DFT results

the gas-phase dissociative electron attachment e⁻ + n-C6H14 → CH3CH2CH2CH2CH2 + CH3⁻, parent molecule: hexane / PBE0-D3(BJ)//ωB97X-D3(BJ) (remark: not checked against measurements) / 0 K thermochemical threshold energy: 3.76 eV